Simulation summary

compound & symmetry & functional & result & observed \\
\hline
Co$_7$Ni & Fm-3m & GGA-PBEsol & ρ 9.437 g/cm³; mean distance to the closest neighbouring atom 2.447 Å; unit-cell parameter a 6.922 Å; Ni–neighbour distance averaged over the 12 closest atoms 2.447 Å; Co–neighbour distance averaged over the 12 closest atoms 2.447 Å & - \\
CoNiV$_4$Se$_8$ & P-1 & r²SCAN & ρ 6.647 g/cm³; mean distance to the closest neighbouring atom 2.425 Å; unit-cell parameter a 6.639 Å; lattice constant b 6.776 Å; lattice constant c 6.787 Å; Ni–neighbour distance averaged over the 6 closest atoms 2.481 Å & - \\
GeO$_2$ (germanium dioxide) & C2/c & r²SCAN & ρ 4.390 g/cm³; mean distance to the closest neighbouring atom 1.735 Å; unit-cell parameter a 7.392 Å; lattice constant b 13.16 Å; lattice constant c 7.365 Å; lattice angle β of the conventional cell 117.9 ° & GeO2 (rutile structure, P42/mnm): density 6.279 g/cm³ (298 K) \\
RuAg$_2$S$_2$F$_4$ & C2/m & rev-vdW-DF2 & ρ 5.614 g/cm³; mean distance to the closest neighbouring atom 2.132 Å; unit-cell parameter a 10.04 Å; lattice constant b 5.121 Å; lattice constant c 6.447 Å; lattice angle β of the conventional cell 125.3 ° & - \\
Fe$_2$Pd$_4$Ni$_5$ & C2/m & r²SCAN & ρ 10.02 g/cm³; mean distance to the closest neighbouring atom 2.524 Å; unit-cell parameter a 13.28 Å; lattice constant b 3.648 Å; lattice constant c 5.898 Å; lattice angle β of the conventional cell 105.5 ° & - \\
MnFeAlB2 & C2/m & GGA-PBEsol & ρ 5.864 g/cm³; mean distance to the closest neighbouring atom 1.996 Å; unit-cell parameter a 5.782 Å; lattice constant b 5.675 Å; lattice constant c 5.687 Å; lattice angle β of the conventional cell 104.6 ° & - \\
Ta$_2$WB$_6$ & R-3m & r²SCAN & ρ 12.45 g/cm³; mean distance to the closest neighbouring atom 1.957 Å; unit-cell parameter a 5.300 Å; lattice constant c 10.04 Å; Ta–neighbour distance averaged over the 12 closest atoms 2.437 Å; W–neighbour distance averaged over the 12 closest atoms 2.428 Å & - \\
weberite-type Na$_2$Te$_2$O$_7$ & - & r²SCAN & ρ 5.037 g/cm³; mean distance to the closest neighbouring atom 1.971 Å; unit-cell parameter a 7.236 Å; lattice constant b 10.11 Å; lattice constant c 7.449 Å; Na–neighbour distance averaged over the 2 closest atoms 2.372 Å & - \\
Zr$_3$TiMo$_4$Ge$_4$ & Pm & r²SCAN & ρ 8.068 g/cm³; mean distance to the closest neighbouring atom 2.628 Å; unit-cell parameter a 6.988 Å; lattice constant b 3.529 Å; lattice constant c 8.312 Å; lattice angle β of the conventional cell 90.06 ° & - \\
W$_4$Ru$_3$Ir & Fmm2 & r²SCAN & ρ 17.22 g/cm³; mean distance to the closest neighbouring atom 2.698 Å; unit-cell parameter a 5.606 Å; lattice constant b 8.881 Å; lattice constant c 9.533 Å; Ir–neighbour distance averaged over the 12 closest atoms 2.762 Å & - \\
Mo$_2$CrWMn$_2$Al$_2$ & P-4m2 & GGA-PBEsol & ρ 9.123 g/cm³; mean distance to the closest neighbouring atom 2.580 Å; Cr–neighbour distance averaged over the 8 closest atoms 2.564 Å; W–neighbour distance averaged over the 8 closest atoms 2.627 Å & - \\
pyrite-type ruthenium disulfide & - & r²SCAN & ρ 6.144 g/cm³; mean distance to the closest neighbouring atom 2.243 Å; unit-cell parameter a 5.632 Å; Ru–neighbour distance averaged over the 6 closest atoms 2.360 Å & density 6.14 g/cm³ (C2 type), a = 5.6 Å (pyrite, 298 K, X-ray diffraction) \\
W$_2$S$_3$ & P2$_1$/m & r²SCAN & ρ 9.240 g/cm³; mean distance to the closest neighbouring atom 2.399 Å; unit-cell parameter a 6.128 Å; lattice constant b 3.214 Å; lattice constant c 8.681 Å; lattice angle β of the conventional cell 102.8 ° & - \\
SnCd$_3$Se$_4$ & I-42m & HSE & ρ 5.129 g/cm³; mean distance to the closest neighbouring atom 2.700 Å; unit-cell parameter a 6.305 Å; lattice constant c 12.57 Å; Cd–neighbour distance averaged over the 4 closest atoms 2.677 Å & - \\
Ga$_3$PtAg$_{12}$ & Im-3m & r²SCAN & ρ 10.46 g/cm³; mean distance to the closest neighbouring atom 2.876 Å; unit-cell parameter a 8.139 Å; Pt–neighbour distance averaged over the 12 closest atoms 2.879 Å; Ga–neighbour distance averaged over the 12 closest atoms 2.877 Å & - \\
Cd4HgS2TeSe2 & Cm & r²SCAN & ρ 5.778 g/cm³; mean distance to the closest neighbouring atom 2.601 Å; unit-cell parameter a 22.53 Å; lattice constant b 4.341 Å; lattice constant c 6.103 Å; lattice angle β of the conventional cell 105.7 ° & - \\
ScInSi$_2$O$_7$ & C2 & GGA-PBEsol & ρ 4.197 g/cm³; mean distance to the closest neighbouring atom 1.720 Å; unit-cell parameter a 6.571 Å; lattice constant b 8.582 Å; lattice constant c 4.717 Å; lattice angle β of the conventional cell 102.7 ° & - \\
YLu$_3$Sc$_4$In$_4$O$_2$ & Amm2 & r²SCAN & ρ 6.976 g/cm³; mean distance to the closest neighbouring atom 2.561 Å; unit-cell parameter a 6.228 Å; lattice constant b 6.226 Å; lattice constant c 15.78 Å; mean nearest-neighbour distance of Y 2.649 Å & - \\
PdPtF8 & Imm2 & HSE & ρ 5.712 g/cm³; mean distance to the closest neighbouring atom 1.889 Å; unit-cell parameter a 6.648 Å; lattice constant b 6.627 Å; lattice constant c 5.984 Å; Pd–neighbour distance averaged over the 6 closest atoms 1.936 Å & - \\
Ca2RuH6 & Fm-3m & HSE & ρ 3.352 g/cm³; mean distance to the closest neighbouring atom 1.890 Å; unit-cell parameter a 7.186 Å; Ca–neighbour distance averaged over the 12 closest atoms 2.542 Å & density 3.32 g/cm³ (fluorite-type metal lattice), a = 7.24 Å (fluorite-type metal lattice, X-ray powder diffraction) \\
Pd12Al3Cd & Im-3m & r²SCAN & ρ 10.24 g/cm³; mean distance to the closest neighbouring atom 2.724 Å; unit-cell parameter a 7.813 Å; Cd–neighbour distance averaged over the 12 closest atoms 2.807 Å; Al–neighbour distance averaged over the 12 closest atoms 2.748 Å & - \\
TaPt$_2$Al$_5$ & Fmmm & r²SCAN & ρ 9.575 g/cm³; mean distance to the closest neighbouring atom 2.595 Å; Ta–neighbour distance averaged over the 12 closest atoms 2.840 Å & - \\
Ir$_2$SbAsS$_2$ & P2$_1$ & HSE & ρ 10.35 g/cm³; mean distance to the closest neighbouring atom 2.386 Å; unit-cell parameter a 5.913 Å; lattice constant b 5.914 Å; lattice constant c 5.922 Å; lattice angle β of the conventional cell 91.19 ° & - \\
CoNi$_5$Al$_9$ & R3 & r²SCAN & ρ 4.895 g/cm³; mean distance to the closest neighbouring atom 2.413 Å; unit-cell parameter a 6.922 Å; lattice constant c 14.60 Å; Co–neighbour distance averaged over the 11 closest atoms 2.512 Å; Ni–neighbour distance averaged over the 11 closest atoms 2.529 Å & - \\
Pb$_4$Cd$_2$TeSe$_5$ & C2 & r²SCAN & ρ 7.712 g/cm³; mean distance to the closest neighbouring atom 2.911 Å; unit-cell parameter a 7.524 Å; lattice constant b 12.86 Å; lattice constant c 7.513 Å; lattice angle β of the conventional cell 111.0 ° & - \\
ordered GeTe$_{1.5}$S$_{0.5}$ & C2 & GGA-PBEsol & ρ 5.233 g/cm³; mean distance to the closest neighbouring atom 2.442 Å; unit-cell parameter a 11.80 Å; lattice constant b 5.885 Å; lattice constant c 5.632 Å; lattice angle β of the conventional cell 114.7 ° & - \\
ZnCdIn$_2$Ga$_2$Se$_4$Te$_4$ & C2 & HSE & ρ 5.331 g/cm³; mean distance to the closest neighbouring atom 2.536 Å; unit-cell parameter a 8.817 Å; lattice constant b 11.50 Å; lattice constant c 8.437 Å; lattice angle β of the conventional cell 90.48 ° & - \\
Ag$_3$Cu$_3$Pt & Cmcm & r²SCAN & ρ 11.57 g/cm³; mean distance to the closest neighbouring atom 2.634 Å; unit-cell parameter a 3.962 Å; lattice constant b 26.00 Å; lattice constant c 3.955 Å; Cu–neighbour distance averaged over the 8 closest atoms 2.568 Å & - \\
ordered PbTe$_{0.5}$S$_{0.5}$ & Pmmm & HSE & ρ 7.787 g/cm³; mean distance to the closest neighbouring atom 3.052 Å; unit-cell parameter a 4.385 Å; lattice constant b 6.317 Å; lattice constant c 13.26 Å; S–neighbour distance averaged over the 6 closest atoms 3.054 Å & - \\
VMoF6 & P4/mmm & r²SCAN & ρ 3.423 g/cm³ & - \\
Hg4Zn4SeSTe6 & P1 & GGA-PBEsol & ρ 6.877 g/cm³; mean distance to the closest neighbouring atom 2.564 Å; unit-cell parameter a 8.367 Å; lattice constant b 8.376 Å; lattice constant c 8.697 Å; S–neighbour distance averaged over the 4 closest atoms 2.533 Å & - \\
TiNb$_2$Si$_6$ & C222 & r²SCAN & ρ 5.164 g/cm³; mean distance to the closest neighbouring atom 2.564 Å; unit-cell parameter a 4.757 Å; lattice constant b 8.270 Å; lattice constant c 6.574 Å; Si–neighbour distance averaged over the 10 closest atoms 2.684 Å & - \\